Crystal & Symmetry & Case & Functional & Remark & Surface energy γ [J m-2] \\
\hline
LiTi$_{9}$Ta$_{4}$NS$_{25}$(0001) surface & P3, #143 & - & DFT (r2SCAN) & - & 0.1 \\
Zr$_{6}$CN(11-22) surface & P-31c, #163 & - & DFT (r2SCAN) & - & 1.8 \\
Li$_{4}$Sr$_{2}$LuAlSiN$_{6}$(010) surface & Cm, #8 & - & DFT (r2SCAN) & - & 1.0 \\
Ac$_{2}$Ni$_{2}$Ga(110) surface & Immm, #71 & spin polarization neglected & DFT (r2SCAN) & - & 0.7 \\
CaHfZr$_{2}$C$_{2}$N$_{2}$(01-15) surface & R3m, #160 & - & DFT (r2SCAN) & - & 1.8 \\
YPdAu & I4mm & (001) surface & DFT (r2SCAN) & - & 1.3 \\
NiHf(BO3)2 & R-3 & (0001) surface & DFT (r2SCAN) & - & 1.0 \\
ScNbFeAl3 & R-3m & (0001) surface & DFT (r2SCAN) & - & 1.8 \\
Zr$_{5}$CN$_{4}$(001) surface & I4/m, #87 & - & DFT (r2SCAN) & - & 1.6 \\
Cs$_{2}$AuF(010) surface & Pnma, #62 & - & r2SCAN+rVV10 & - & 0.2 \\
CaPd5 & P6/mmm & (11-21) surface & DFT (r2SCAN) & - & 1.4 \\
AgInGeS4 & Pnma & (001) surface & DFT (r2SCAN) & - & 0.4 \\
W$_{2}$CoGa(001) surface & P4/nmm, #129 & - & DFT (r2SCAN) & - & 1.3 \\
TlPb7 & Fm-3m & (311) surface & DFT (r2SCAN) & - & 0.3 \\
KBa3SbTe2 & Cc & (13-1) surface & r2SCAN+rVV10 & - & 0.6 \\
Ti$_{2}$GeSi$_{3}$(113) surface & Amm2, #38 & - & DFT (r2SCAN) & - & 1.4 \\
Rh5Ge3 & Pbam & (100) surface & DFT (r2SCAN) & - & 1.6 \\
VS(10-10) surface & P6$_{3}$/mmc, #194 & - & DFT (r2SCAN) & - & 1.2 \\
A15 Nb3Pt & Pm-3n & (100) surface & DFT (r2SCAN) & - & 2.5 \\
LiCuP$_{2}$N$_{4}$(102) surface & I-4, #82 & - & DFT (r2SCAN) & may be polar & 2.1 \\
Ba2NiPd2PtTl2In2 & Pm & (11-2) surface, no spin & DFT (r2SCAN) & - & 0.7 \\
La$_{2}$O$_{2}$Te(105) surface & I4/mmm, #139 & - & DFT (r2SCAN) & - & 0.8 \\
LaYCu$_{2}$O$_{2}$Se$_{2}$(110) surface & P4mm, #99 & - & DFT (r2SCAN) & - & 1.1 \\
ZrAgH(001) surface & P4/nmm, #129 & - & DFT (r2SCAN) & - & 1.2 \\
La$_{2}$CuGa$_{3}$(20-21) surface & P6/mmm, #191 & - & DFT (r2SCAN) & - & 1.0 \\
KTi2Si4O12 & C2/m & (001) surface & DFT (r2SCAN) & - & 0.2 \\
orthorhombic Sc4RuCl6 & Pbam & (1 0 0) slab & r2SCAN+rVV10 & - & 0.2 \\
Ca$_{4}$Ti$_{3}$O$_{10}$(100) surface & P2$_{1}$/c, #14 & - & DFT (r2SCAN) & - & 0.9 \\
Ta3IrAl2 & P6/mmm & (0001) surface & DFT (r2SCAN) & - & 2.5 \\
Rb$_{2}$VSe$_{3}$(131) surface & Fmmm, #69 & - & r2SCAN+rVV10 & - & 0.2 \\
PtCu(0001) surface & P-6m2, #187 & - & DFT-PBEsol & - & 1.7 \\
In$_{3}$AsSe$_{3}$(310) surface & Cm, #8 & - & DFT (r2SCAN) & - & 0.5 \\